DFT (r2SCAN) run on wurtzite GaN with Be on 8.33% of the cation sites and Si on 8.33% of the cation sites, stress-free, one quasi-random Ga40Be4Si4N48 cell, uniform polarization reversal through the layered hexagonal structure (remark: not checked against measurements) finished: switching barrier = 463.3 meV per formula unit, energy of the reversed state relative to the start, with the dopants left in place = -2.0 meV per formula unit, spontaneous polarization (half the charge switched along c) = 137.1 μC/cm²
DFT (r2SCAN) run on C at the coincidence interface of Cu(111) with W(110), most stable site, one solute atom per 1.11 nm², matched at 10:8 surface cells, rotated by 5.3°, W strained by -0.3% and -2.3% (remark: an idealized interface, with no sites tried inside the W) finished: shortest C-Cu distance from the solute = 1.93 Å, shortest C-W distance from the solute = 2.05 Å, Bader charge of the C solute = -1.40 e, Voronoi volume of the C solute = 8.4 Å³
PBE0-D3(BJ)/SMD//B3LYP-D4 run on Si–N bond cleavage in water of the SiON model cluster Si(OSiH₃)(NH₂)₂–NHSiH₃ by HF₂⁻ accompanied by NH₄⁺, 3 further explicit waters, etchant at 1 mol/L, its parts already together, an alternative to the lowest path found, associative path (remark: this method missed its lab check; ωB97M-V's Si-N barriers are far below those from measured etch rates) finished: Gibbs energy barrier at 25 °C (largest rise from the reactants or any minimum reached first) = 67.7 kJ/mol
DFT (r2SCAN) run on amorphous In-Ga-Zn oxide (In:Ga:Zn = 2:3:1), Ga atom (bonded to 5 O at 1.85 to 2.05 Å), defect-free, quenched sample 3 (remark: such values missed their lab check; a learned potential made the glass) finished: quadrupole coupling C_Q of ⁷¹Ga = 7.1 MHz, field-gradient asymmetry η = 0.31
hybrid DFT (HSE06) run on Al vacancy in the interfacial region of pseudomorphic Al₀.₅Ga₀.₅N on GaN(0001), 1.6 Å into the Al0.5Ga0.5N from interface 1, the Ga face, (0001), of GaN against Al0.5Ga0.5N, at a site bonded to 4 N (remark: one site in one model; a metastable level; the defect moves or rebonds away from this site; a broken-symmetry spin state; this method missed its lab check; includes rebonding) finished: vertical level above valence band of GaN (charge +2 to +1) = 2.50 eV, relaxation energy after the vertical transition (charge +2 to +1) = 1.61 eV, mass-weighted displacement ΔQ between the charge states (+2/+1) = 10.8 amu^½ Å
hybrid DFT (HSE06) run on Bi₃SbTe₆ (R-3m), Crᵢ, an ordered alloy (remark: a lower state may be missing; spin-orbit coupling matters here, and is left out; less sure for a partly filled d or f shell; this method missed its lab check) finished: transition level above valence band (+2/+1) = 0.34 eV, transition level below conduction band (+2/+1) = 0.38 eV
DD-PBE0 on HSE06 geometries run on diamond-cubic germanium, Sb_Ge–V_Ge complex, at the measured lattice, charge -2, spin 1/2, about Cs symmetry, nucleus: Ge with 3 Ge at 2.48 to 2.53 Å, with the most spin, mean of 2 alike (remark: probably depends on the cell's size) finished: net spin on the atom (in its Voronoi cell) = 0.125 electrons
HSE06 on r²SCAN geometries run on amorphous In-Ga oxide (In:Ga = 1:5), Ga atom (bonded to 4 O; 3.90 Å from the defect) at interstitial H (charge -1; as a hydroxyl; nearest metals Ga at 2.6 Å, Ga at 2.6 Å, Ga at 2.7 Å, Ga at 2.8 Å and Ga at 3.0 Å) (remark: such values missed their lab check; a learned potential made the glass; metals trap two of the electrons, and in HSE06 such forms are almost never as stable as charge +1; includes a lasting rearrangement of the glass; the sign means little, as η is near 1) finished: quadrupole coupling C_Q of ⁷¹Ga = 19.9 MHz
r²SCAN-D4//ωB97X-D3(BJ) run on the gas-phase oxygen transfer IrCl(CO)3 + N2O → IrOCl(CO)3 + N2 (remark: the same calculation in ωB97M-V missed its lab check on activation energies; part of the path wasn't followed, so the barrier may be higher; a far lower saddle may exist) finished: activation enthalpy at 298 K (from separated reactants, singlet path) = 185.0 kJ/mol
DFT (r2SCAN) run on amorphous multicomponent oxide with In, Ga and Zn cations in a mole ratio of 3:2:1, O atom (bonded to 2 In, 1 Ga and 1 Zn; 3.63 Å from the defect) at an O vacancy (charge 0; the missing O was bonded to 1 In, 2 Ga and 1 Zn; nearest metals Ga at 1.8 Å, In at 1.8 Å, Zn at 2.5 Å, Ga at 2.5 Å and Ga at 3.5 Å) (remark: not checked against measurements; a learned potential made the glass; with the core hole its sign may differ) finished: initial-state O 1s binding-energy shift (relative to its element's mean in the defect-free film) = 0.45 eV, initial-state O 1s binding-energy shift (relative to the same atom without the defect) = 0.22 eV
DFT-PBEsol run on individual Ag atom on the (10-10) surface of Ru (remark: the same calculation in r2SCAN+rVV10 missed its lab check on metal adatoms) finished: adsorption energy from the free atom (negative if bound) = -3.180 eV
r²SCAN on HSE06 geometries run on wurtzite gallium nitride (P6₃mc), Ge_Ga–V_N complex, charge +1, spin 1/2, about C3v symmetry, nucleus: N with 4 Ga at 1.94 to 1.95 Å, 4.93 Å from the atom with the most spin, mean of 3 alike (remark: in a test radical the isotropic part was over 25% off the all-electron value) finished: isotropic ¹⁴N hyperfine coupling a = 16.3 MHz, axial ¹⁴N hyperfine coupling b (A∥ = a + 2b) = 2.01 MHz
hybrid DFT (HSE06) run on oxygen vacancy close to the interface between amorphous Al₂O₃ and (-201) β-Ga₂O₃, 3.3 Å into the β-Ga2O3 from interface 1, at a site bonded to 3 Ga (remark: one site in one model; a metastable level; this method missed its lab check; includes rebonding) finished: vertical level above valence band of β-Ga2O3 (charge +1 to 0) = 4.13 eV, relaxation energy after the vertical transition (charge +1 to 0) = 1.26 eV, vertical level above valence band of β-Ga2O3 (charge 0 to +1) = 0.91 eV, relaxation energy after the vertical transition (charge 0 to +1) = 1.95 eV, mass-weighted displacement ΔQ between the charge states (+1/0) = 6.7 amu^½ Å
r²SCAN+rVV10//rev-vdW-DF2 run on the reaction Co(Me-amd)2* → Co(CH3NC(CH3)NCH2)(Me-amd)* + H* on Co/Si-terminated CoSi(100) precovered with 14.1 Si per nm², 1.56 nm² cell, Me-amd: N,N'-dimethylacetamidinate (remark: the same calculation in rev-vdW-DF2 missed its lab check on clean surfaces' barriers; the surface itself rearranges; the clean surface was searched harder than the layer; the slab's lower magnetic state isn't used; may be bound too weakly, as this method favours another spin; it binds differently on the clean surface) finished: energy of the transition state less that on the clean surface, both relative to the gas = 1.91 eV
DD-r²SCAN run on IGZO (P2/m), Hf_In–W_In complex, with its cations ordered, on the In site with 6 O neighbours at a mean 2.19 Å and the In site with 6 O neighbours at a mean 2.19 Å, net spin 1 μB at charge +3 and 2 μB at charge +2, in a metastable form at charge +3 (remark: the pair isn't bound at some charges; from an extrapolated curve; such barriers missed their lab check, and real ones can be far lower) finished: classical capture barrier from the configuration-coordinate curves (electron capture at charge +3) = 0.04 eV
r²SCAN-D4/SMD//B3LYP-D4 run on HBr-induced splitting of Cd(OH)(H₂O)₂-SH (CdS model cluster) at its Cd–S bond under aqueous conditions, 3 further explicit waters, etchant at 1 mol/L, its parts already together, a path on which the metal first binds the new group (remark: this method missed its lab check; the change with temperature is unreliable; the metal has fewer neighbors than in many solids, so may react far more easily than its film; the metal may hold too few waters; ωB97M-V's barriers on metals are below measured ones) finished: log10 of the Eyring rate per bond in s⁻¹ (80 °C, 1 mol/L of preassociated etchant) = 4.9
rev-vdW-DF2 run on Mn adatom on bare RuAl(110) finished: distance to the nearest Ru atom (at the easiest hop's saddle) = 2.34 Å, height above the clean surface's outermost atom (at the easiest hop's saddle) = 2.04 Å, Bader charge (at the easiest hop's saddle) = 0.31 e, magnitude of its Hirshfeld spin moment (at the easiest hop's saddle) = 4.38 μB
DFT (r2SCAN) run on fluorinated monoclinic HfO₂(-111) at a coverage of 18.3 F nm⁻², one impact of a neutral 25 eV Kr atom, incident along the normal, on a line that passes 1.14 Å from F 1.0 Å above the top and 1.30 Å from Hf 0.5 Å below the top, slab at 0 K (remark: not checked against measurements; one trajectory, not a mean; too near zero to tell its sign) finished: lasting energy change (of the relaxed slab and whatever left it, at rest, over the untouched slab and the free projectile) = 0.00 eV
harmonic transition-state theory on optB88-vdW//rev-vdW-DF2 run on the reaction Si2H6* → SiH3SiH2* + H* on Mo(321) precovered with 6.3 I per nm², 1.11 nm² cell (remark: the same calculation in rev-vdW-DF2 missed its lab check on clean surfaces' barriers; the layer rearranges into a higher form than its reference, and a lower one may exist; the saddle is mainly another motion than the bond's breaking) finished: log10 of the reaction probability per collision from the gas (300 °C, if the layer doesn't block it) = 0.0
CCSD(T)//ωB97X-D3(BJ) run on homogeneous gas-phase protolytic reaction between Si(CH₃)₂(OCH₃)₂ and CH₃OH producing Si(CH₃)(OCH₃)₃ and CH₄ finished: reaction enthalpy at 298 K = -118.1 kJ/mol
DFT (r2SCAN) run on amorphous InZnO_x (In/Zn = 2/1), O atom (bonded to 4 In and 1 Zn; to 3 In and 1 Zn without the defect; 2.90 Å from the defect) at an O vacancy with one H 3.8 Å away (charge -1; as H on metal; the missing O was bonded to 3 In and 1 Zn; the metals nearest to the vacant site are Zn at 1.8 Å, In at 1.8 Å, In at 2.2 Å, Zn at 2.9 Å and In at 3.2 Å) (remark: such values missed their lab check; a learned potential made the glass; it may ionize in a larger cell; metals trap two of the electrons, and in HSE06 such forms are almost never as stable as charge +1) finished: quadrupole coupling C_Q of ¹⁷O = -1.93 MHz, field-gradient asymmetry η = 0.64
r²SCAN ΔSCF on HSE06 geometries run on nitrided GeO₂ on (001) germanium, Ge atom (bonded to 3 Ge at 2.53 to 2.64 Å; 0.0 Å from the defect's centre; 0.5 Å into the Ge from the interface) at a Ge dangling bond (backed by three Ge) (charge -1; 0.5 Å into the Ge from the interface) in a stack (remark: atoms' shifts narrowly missed their lab check; one small model of the interface) finished: core-level Ge 2p binding-energy shift (relative to the mean line inside the Ge without the defect) = -0.95 eV
PBE0-D3(BJ)/SMD//B3LYP-D4 run on aqueous Si-Si cleavage reaction between H₃PO₄ and the Si(SiH₃)F₂-SiH₃ cluster model of silicon, 3 further explicit waters, etchant at 1 mol/L, associative path (remark: this method missed its lab check) finished: Gibbs energy of the intermediate relative to the separated reactants (adduct, 25 °C) = 16.8 kJ/mol
optB88-vdW//rev-vdW-DF2 run on Co(acac)3 adsorbed on Co/Si-terminated CoSi2(110), acac: acetylacetonate (remark: the same calculation in rev-vdW-DF2 missed its lab check on binding energies) finished: harmonic free energy of adsorption at 10 Pa (200 °C) = -0.21 eV, harmonic free energy of adsorption at 10 Pa (300 °C) = 0.18 eV, harmonic free energy of adsorption at 10 Pa (400 °C) = 0.57 eV